Computed values

S at the Mo(110)/bcc Ta(110) coincidence interface, areal solute density 1/0.63 nm⁻², commensurate 9:8 surface cells, θ = 19.5°, ε(Ta) = 1.1%, 1.1% by DFT-r2SCAN (remark: this method missed its lab check; an idealized interface, with no sites tried inside the Ta; an atom of the conductor has entered the other material) → Δ(2γ_int) per solute atom in the Rice-Wang model, solute on the Ta fracture surface (negative = embrittling) -3.88 eV, areal change in interface separation energy caused by the solute, solute left on the Ta surface -0.98 J m⁻²
Ti in bcc Mo at the Σ = 3 symmetric tilt boundary, GB plane (111), rotation axis [11̄0], solute coverage of one atom per 0.69 nm² by DFT-r2SCAN (remark: only its sign was checked against measurements) → Rice-Wang change in work of separation per solute atom, solute at its most stable site on either fracture surface (negative if embrittling) -0.20 eV, change in ideal work of separation per area, solute in its most stable free-surface site on either side -0.05 J m⁻²
S in place of Al at the RuAl(110) / TiN(111) (N-terminated) coincidence interface, 1.64 nm² of interface per solute atom, surface cell ratio 13:21, relative rotation 11.3°, residual TiN strain 1.7% / -1.2% by RPBE (remark: the same calculation in r2SCAN missed its lab check; an idealized interface, with no sites tried inside the TiN) → Rice-Wang strengthening energy per solute atom (positive = strengthening, negative = embrittling), solute remaining on the TiN surface 2.63 eV
O segregant at the Ti-terminated Al(111)/TiN(111) coincidence interface, 0.90 nm² of interface per solute atom, surface cell ratio 13:12, relative rotation 16.1°, residual TiN strain -1.7% / -1.7% by DFT-PBEsol (remark: the same calculation in r2SCAN missed its lab check; an idealized interface, with no sites tried inside the TiN; the fracture surfaces are metastable; the conductor would break within itself first) → Rice-Wang strengthening energy per solute atom (positive = strengthening, negative = embrittling), solute remaining on the TiN surface -1.61 eV
tin segregated at the Cu(111)∥N-terminated wz-AlN(0001̄) coincidence interface, 0.72 nm² of interface per solute atom, surface cell ratio 13:9, relative rotation 13.9°, residual AlN strain -2.2% / -2.2% by DFT-r2SCAN (remark: this method missed its lab check; an idealized interface, with no sites tried inside the AlN; the fracture surfaces are metastable; the conductor would break within itself first; includes a transfer of charge that parted faces wouldn't have) → Rice-Wang strengthening energy per solute atom (positive = strengthening, negative = embrittling), solute remaining on the AlN surface -2.97 eV, shift in the work of separation per unit interface area due to segregation, for cleavage leaving the solute on AlN -0.66 J m⁻²
interstitial oxygen at the (221)[11̄0] Σ9 symmetric tilt grain boundary of CsCl-type NiAl, solute coverage of one atom per 0.74 nm² by DFT-PBEsol (remark: not checked against measurements; the cut leaves faces that lie above the crystal's plain ones) → Rice-Wang change in work of separation per solute atom, solute at its most stable site on either fracture surface (negative if embrittling) -0.96 eV
Cl occupying a Ru site at the coincidence-site-lattice Σ9 (221)[11̄0] symmetric tilt boundary in CsCl-type RuAl, solute coverage of one atom per 0.80 nm² by RPBE (remark: not checked against measurements) → Rice-Wang change in work of separation per solute atom, solute at its most stable site on either fracture surface (negative if embrittling) -4.32 eV
Si at the Σ11 (113)[1-10] symmetric tilt grain boundary in fcc Al, one solute atom per 0.93 nm² by RPBE (remark: only its sign in r2SCAN was checked against measurements) → Rice-Wang change in work of separation per solute atom, solute at its most stable site on either fracture surface (negative if embrittling) -0.22 eV
N at the Rh Σ3 (112)[11̄0] symmetric tilt GB (fcc), solute coverage of one atom per 0.71 nm² by DFT-r2SCAN (remark: only its sign was checked against measurements) → Rice-Wang change in work of separation per solute atom, solute at its most stable site on either fracture surface (negative if embrittling) -1.64 eV, change in ideal work of separation per area, solute in its most stable free-surface site on either side -0.37 J m⁻²
Si→Rh substitution (Si in place of Rh) at the Σ3 (112)[11̄0] symmetric tilt GB in CsCl-structure RhAl, solute coverage of one atom per 0.87 nm² by RPBE (remark: not checked against measurements) → Rice-Wang change in work of separation per solute atom, solute at its most stable site on either fracture surface (negative if embrittling) -1.93 eV
Ru in the Σ5 (001) twist grain boundary of FCC Cu, solute coverage of one atom per 0.64 nm² by DFT-PBEsol (remark: only its sign in r2SCAN was checked against measurements) → ΔW_sep per solute atom (Rice-Wang), as-cleaved solute site, negative for embrittlement 0.84 eV
C-for-Si substitution at the Ru(0001)/Si-terminated CoSi₂(111) CSL interface, areal solute density 1/0.86 nm⁻², commensurate 7:13 surface cells, θ = 5.2°, ε(Ru) = 2%, 2% by DFT-r2SCAN (remark: this method missed its lab check; an idealized interface, with no sites tried inside the Ru; the conductor would break within itself first) → Rice-Wang strengthening energy per solute atom (positive = strengthening, negative = embrittling), solute remaining on the CoSi₂ surface 0.42 eV, shift in the work of separation per unit interface area due to segregation, for cleavage leaving the solute on CoSi₂ 0.08 J m⁻²
Re at the Mo/SiO₂ coincidence phase boundary, (110) plane of Mo against the O-terminated (0001) plane of α-quartz SiO₂, 1.19 nm² of interface per solute atom, surface cell ratio 17:6, relative rotation 4.7°, residual SiO₂ strain -0.9% / -4.3% by DFT-PBEsol (remark: the same calculation in r2SCAN missed its lab check; an idealized interface, with no sites tried inside the SiO2; the partner has distorted; the conductor would break within itself first; the fracture surfaces are metastable; the bare oxygen-rich face may have a lower form) → Δ(2γ_int) per solute atom in the Rice-Wang model, solute on the Mo fracture surface (negative = embrittling) 0.03 eV
Si at the Σ5 (210)[001] symmetric tilt grain boundary in bcc W, one solute atom per 0.90 nm² by RPBE (remark: only its sign in r2SCAN was checked against measurements) → Rice-Wang change in work of separation per solute atom, solute at its most stable site on either fracture surface (negative if embrittling) -0.57 eV
O incorporated interstitially at the interface of a commensurate heterostructure of tetragonal MoSi₂(110) and Ta-terminated WC-type TaN(0001), 0.71 nm² of interface per solute atom, surface cell ratio 4:9, relative rotation 0.1°, residual TaN strain 2.8% / 2.5% by DFT-PBEsol (remark: the same calculation in r2SCAN missed its lab check; an idealized interface, with no sites tried inside the TaN; the conductor would break within itself first) → Rice-Wang strengthening energy per solute atom (positive = strengthening, negative = embrittling), solute remaining on the MoSi₂ surface -0.40 eV
interstitial O at the (011) TB in C54-type TiSi₂, 1 solute atom per 1.13 nm², axes chosen with a < b < c by DFT-PBEsol (remark: not checked against measurements) → ΔW_sep per solute atom (Rice-Wang), as-cleaved solute site, negative for embrittlement -2.95 eV
tetragonal-phase MoSi₂(110) / TiN(111) (N-terminated) coincidence interface containing interstitial H, 0.71 nm² of interface per solute atom, surface cell ratio 4:9, relative rotation 0.1°, residual TiN strain 0.9% / 0.6% by DFT-r2SCAN (remark: this method missed its lab check; an idealized interface, with no sites tried inside the TiN; the fracture surfaces are metastable) → Rice-Wang strengthening energy per solute atom (positive = strengthening, negative = embrittling), solute remaining on the MoSi₂ surface -0.72 eV, shift in the work of separation per unit interface area due to segregation, for cleavage leaving the solute on MoSi₂ -0.16 J m⁻²
P-for-Si substitution at the Si-terminated CoSi₂(111)/Ta-terminated TaN(0001) (WC-type) CSL interface, 0.86 nm² of interface per solute atom, surface cell ratio 7:12, relative rotation 10.9°, residual TaN strain -2.2% / -2.2% by DFT-r2SCAN (remark: this method missed its lab check; an idealized interface, with no sites tried inside the TaN; the conductor would break within itself first) → Rice-Wang strengthening energy per solute atom (positive = strengthening, negative = embrittling), solute remaining on the CoSi₂ surface -0.29 eV, shift in the work of separation per unit interface area due to segregation, for cleavage leaving the solute on CoSi₂ -0.05 J m⁻²
substitutional Ti on the Cu sublattice at the Σ5 (310)/[001] STGB in θ-CuAl₂, solute coverage of one atom per 0.91 nm² by RPBE (remark: not checked against measurements; a lower, rearranged form isn't counted) → Rice-Wang change in work of separation per solute atom, solute at its most stable site on either fracture surface (negative if embrittling) 0.02 eV
F at the hcp Ru Σ13 (314̄0)[0001] symmetric tilt boundary, solute coverage of one atom per 0.83 nm² by DFT-r2SCAN (remark: only its sign was checked against measurements; the host has moments that may be an artifact) → Rice-Wang change in work of separation per solute atom, solute at its most stable site on either fracture surface (negative if embrittling) -3.76 eV, change in ideal work of separation per area, solute in its most stable free-surface site on either side -0.72 J m⁻²
P substituting for Sc at the Σ5 (210)[001] symmetric tilt grain boundary in L1_2-Al₃Sc, solute coverage of one atom per 1.12 nm² by RPBE (remark: not checked against measurements; a lower, rearranged form isn't counted) → Rice-Wang change in work of separation per solute atom, solute at its most stable site on either fracture surface (negative if embrittling) -0.69 eV
substitutional Co at the Ir site of the Σ5 (310)[001] symmetric tilt grain boundary in CsCl-type IrAl, solute coverage of one atom per 0.85 nm² by DFT-r2SCAN (remark: not checked against measurements) → Rice-Wang change in work of separation per solute atom, solute at its most stable site on either fracture surface (negative if embrittling) 0.13 eV, change in ideal work of separation per area, solute in its most stable free-surface site on either side 0.02 J m⁻², energy to transfer the solute from a substitutional site in bulk IrAl to its most stable site on either fracture surface 0.48 eV
Sn segregant at the Al-terminated Mo(110)/α-Al₂O₃(0001) coincidence interface, 0.77 nm² of interface per solute atom, surface cell ratio 11:4, relative rotation 7.1°, residual Al₂O₃ strain 2.4% / -3.9% by RPBE (remark: the same calculation in r2SCAN missed its lab check; an idealized interface, with no sites tried inside the Al2O3; the cell's two interfaces act on each other across the thin layer) → Δ(2γ_int) per solute atom in the Rice-Wang model, solute on the Mo fracture surface (negative = embrittling) -1.80 eV
S-doped Ir Σ5 (210)[001] symmetric tilt grain boundary (fcc), solute coverage of one atom per 0.83 nm² by DFT-r2SCAN (remark: only its sign was checked against measurements; the fracture surfaces are metastable) → ΔW_sep per solute atom (Rice-Wang), as-cleaved solute site, negative for embrittlement -2.70 eV, change in work of separation per area, solute retained at the site exposed by cleavage -0.52 J m⁻²